First-principles data

Task: estimate the transition-state theory on rev-vdW-DF2//r2SCAN+rVV10 result for the reaction ZnEt2 → C4H9Zn* + H* (by C-H scission, on the surface's metal atoms; ZnEt2 = diethylzinc) on clean TiN(100) (1.16 nm² slab cell, gas phase at 10 Pa) (remark: this method missed its lab check on sticking probabilities).
Answer: Arrhenius activation energy of the reaction from the adsorbed state at 250 °C 1.62 eV, common logarithm of the forward reaction rate coefficient (per second, from the adsorbed state) at 250 °C -3.0, log10 of the rate constant of the reverse reaction in s⁻¹ at 250 °C 6.4 and log10 of the reaction probability at 250 °C -12.3

Q: What does transition-state theory on ωB97M-V//r2SCAN+rVV10 give for the reaction O-H* + HfCl4 → O-HfCl3* + HCl at a full inhibitor layer of trimethoxy(propyl)silane (bound by Si(nPr)(OMe)3 + H* → SiC5H13O2* + CH4O; 2.8 per nm²) on amorphous SiO2 with 4.1 OH per 100 Å² of surface (1.45 nm² slab cell, gas phase at 10 Pa) (remark: not checked against measurements; an unconfirmed saddle; one patch of a glass that a learned potential made; the slab has a lower form; with estimated vibrations)?
A: The Arrhenius activation energy of the reaction from the adsorbed state at 250 °C is 0.90 eV, the common logarithm of the forward reaction rate coefficient (per second, from the adsorbed state) at 250 °C is 4.4, the log10 of the rate constant of the reverse reaction in s⁻¹ at 250 °C is 9.8 and the log10 of the reaction probability at 250 °C is -4.4.

Q: What does transition-state theory on r2SCAN+rVV10 give for the reaction SiH3(NiPr2) → SiH2(NiPr2)* + H* (SiH3(NiPr2) = (diisopropylamino)silane) at a full inhibitor layer of butanethiol (bound by BuSH → C4H9S* + ½ H2; 5.9 per nm²) on clean molybdenum (110) surface (1.54 nm² slab cell, gas phase at 10 Pa) (remark: not checked against measurements; from a constrained structure, not a true saddle; the inhibitors move aside, over an unknown barrier; the top may be a constrained point on the way into the layer; with estimated vibrations)?
A: The Arrhenius activation energy of the reaction from the adsorbed state at 250 °C is 3.53 eV, the log10 of the prefactor of the reaction from the adsorbed state in s⁻¹ at 250 °C is 12.1, the common logarithm of the forward reaction rate coefficient (per second, from the adsorbed state) at 250 °C is -21.9 and the log10 of the reaction probability at 250 °C is -36.7.

Task: estimate the transition-state theory on r2SCAN+rVV10 result for the reaction BuCCH → C6H9* + H* (by C-H scission, opening one of the surface's Si-N bonds; BuCCH = 1-hexyne) on amorphous Si3N4 with 4.3 NH2 and 4.3 NH per nm² (1.16 nm² cell, gas at 10 Pa) (remark: this method missed its lab check on sticking probabilities; its edge-sharing tetrahedra may be unusually reactive; one patch of a glass that a learned potential made; the slab has a lower form).
Answer: Arrhenius activation energy of the reaction from the adsorbed state at 250 °C 1.63 eV, log10 of the prefactor of the reaction from the adsorbed state in s⁻¹ at 250 °C 12.1, common logarithm of the forward reaction rate coefficient (per second, from the adsorbed state) at 250 °C -3.6, log10 of the rate constant of the reverse reaction in s⁻¹ at 250 °C -0.5 and log10 of the site-normalised forward rate (s⁻¹) at 250 °C, reverse step neglected -9.8

Q: What does transition-state theory on rev-vdW-DF2//r2SCAN+rVV10 give for the reaction O-H* + MoO2Cl2 → O-MoO2Cl* + HCl at a full inhibitor layer of 3-hexyne (bound by hexyne + H* → C6H11*; 2.5 per nm²) on amorphous HfO2 with 6.7 OH per nm² (1.19 nm² cell, gas at 10 Pa) (remark: not checked against measurements; an unconfirmed saddle; one patch of a glass that a learned potential made; with estimated vibrations)?
A: The Arrhenius activation energy of the reaction from the adsorbed state at 400 °C is 0.62 eV, the common logarithm of the forward reaction rate coefficient (per second, from the adsorbed state) at 400 °C is 7.2 and the log10 of the reaction probability at 400 °C is -7.9.

Task: estimate the transition-state theory on rev-vdW-DF2//r2SCAN+rVV10 result for the reaction O-H* + Mo(cht)(CO)3 → O-Mo(CO)3(cht·H)* (Mo(cht)(CO)3 = tricarbonyl(cycloheptatriene)molybdenum) on amorphous TiO2 with 4.1 OH per 100 Å² of surface (1.46 nm² slab cell, gas phase at 10 Pa) (remark: this method missed its lab check on sticking probabilities; one patch of a glass that a learned potential made).
Answer: Arrhenius activation energy of the reaction from the adsorbed state at 250 °C 0.60 eV, common logarithm of the forward reaction rate coefficient (per second, from the adsorbed state) at 250 °C 6.1, log10 of the rate constant of the reverse reaction in s⁻¹ at 250 °C 8.1 and log10 of the site-normalised forward rate (s⁻¹) at 250 °C, reverse step neglected -0.8

Q: What does transition-state theory on HSE06-D3(BJ)//r2SCAN+rVV10 give for the reaction [C5H7O2]* + Ru(EtCp)2 → EtCp* + [C5H7O2]Ru(EtCp)* (Ru(EtCp)2 = bis(ethylcyclopentadienyl)ruthenium) at a full inhibitor layer of acetylacetone (enol) (bound by Hacac + OH* → C5H7O2* + H2O; 3.6 per nm²) on amorphous Al2O3 with 7.2 OH per 100 Å² of surface (1.11 nm² slab cell, gas phase at 10 Pa) (remark: not checked against measurements; a surface atom is drawn up, over an unknown barrier; crowded by its periodic images; from a constrained structure, not a true saddle; one patch of a glass that a learned potential made; the slab has a lower form; with estimated vibrations)?
A: The Arrhenius activation energy of the reaction from the adsorbed state at 250 °C is 4.39 eV and the common logarithm of the forward reaction rate coefficient (per second, from the adsorbed state) at 250 °C is -30.4.

Task: estimate the transition-state theory on optB88-vdW//r2SCAN+rVV10 result for the reaction C6H6N* + NH3 → aniline + NH2* at a full inhibitor layer of aniline (bound by aniline → C6H6N* + ½ H2; 5.4 per nm²) on bare Cu(111) (1.48 nm² cell, gas at 10 Pa) (remark: r2SCAN+rVV10 missed its lab check on layers' densities and losses; the reference surface relaxed to a lower form).
Answer: Arrhenius activation energy of the reaction from the adsorbed state at 250 °C 0.61 eV, common logarithm of the forward reaction rate coefficient (per second, from the adsorbed state) at 250 °C 8.4, log10 of the rate constant of the reverse reaction in s⁻¹ at 250 °C 4.2, activation energy from the local Arrhenius slope for gaseous product desorption at 250 °C 0.63 eV, log10 of the rate coefficient for desorption of the gaseous product in s⁻¹ at 250 °C 11.5 and log10 of the reaction probability at 250 °C -9.2

Task: estimate the transition-state theory on optB88-vdW//r2SCAN+rVV10 result for the reaction [C2H5O]* + MoO2Cl2 → Cl* + [C2H5O]MoO2Cl at a full inhibitor layer of ethanol (bound by EtOH → C2H5O* + ½ H2; 5.7 per nm²) on bare Ru(0001) (1.57 nm² cell, gas at 10 Pa) (remark: not checked against measurements; a higher saddle may lie on the way; a lower path may exist; from a constrained structure, not a true saddle; the adsorbed precursor is ionized, so this holds only at about one per cell; the top may be a constrained point on the way into the layer; with estimated vibrations).
Answer: Arrhenius activation energy of the reaction from the adsorbed state at 400 °C 0.61 eV and common logarithm of the forward reaction rate coefficient (per second, from the adsorbed state) at 400 °C 7.6

Task: estimate the transition-state theory on rev-vdW-DF2//r2SCAN+rVV10 result for the reaction MoCl5 → MoCl4* + Cl* at a full inhibitor layer of acetylacetone (enol) (bound by Hacac + OH* → C5H7O2* + H2O; 3.1 per nm²) on amorphous Ta2O5 with 4.7 OH per 100 Å² of surface (1.27 nm² slab cell, gas phase at 10 Pa) (remark: not checked against measurements; from a constrained structure, not a true saddle; one patch of a glass that a learned potential made; other bonds change too; the slab has a lower form; with estimated vibrations).
Answer: Arrhenius activation energy of the reaction from the adsorbed state at 400 °C 0.57 eV, common logarithm of the forward reaction rate coefficient (per second, from the adsorbed state) at 400 °C 8.9 and log10 of the site-normalised forward rate (s⁻¹) at 400 °C, reverse step neglected 1.4

Task: estimate the transition-state theory on rev-vdW-DF2//r2SCAN+rVV10 result for the reaction [C4H10O3P]* + Ru(tmm)(CO)3 → [C4H10O3P]Ru(tmm)(CO)2* + CO (Ru(tmm)(CO)3 = tricarbonyl(trimethylenemethane)ruthenium) at a full inhibitor layer of butylphosphonic acid (bound by BuPO3H2 → PC4H10O3* + H*; 3.8 per nm²), less one molecule per cell, on bare C54-TiSi2(001) (1.57 nm² cell, gas at 10 Pa) (remark: not checked against measurements; an unconfirmed saddle; the slab has a lower form; with estimated vibrations).
Answer: Arrhenius activation energy of the reaction from the adsorbed state at 250 °C 1.75 eV, common logarithm of the forward reaction rate coefficient (per second, from the adsorbed state) at 250 °C -5.4, log10 of the rate constant of the reverse reaction in s⁻¹ at 250 °C 8.5 and log10 of the reaction probability at 250 °C -18.9

Task: estimate the transition-state theory on r2SCAN+rVV10 result for the reaction PH3 → PH2* + H* on bare Ge(100), with buckled dimers (p(2×2)) (1.28 nm² cell, gas at 10 Pa) (remark: this method missed its lab check on sticking probabilities; a lower path may exist).
Answer: Arrhenius activation energy of the reaction from the adsorbed state at 250 °C 0.51 eV, log10 of the prefactor of the reaction from the adsorbed state in s⁻¹ at 250 °C 12.2, common logarithm of the forward reaction rate coefficient (per second, from the adsorbed state) at 250 °C 7.3, log10 of the rate constant of the reverse reaction in s⁻¹ at 250 °C 3.7 and log10 of the site-normalised forward rate (s⁻¹) at 250 °C, reverse step neglected 4.5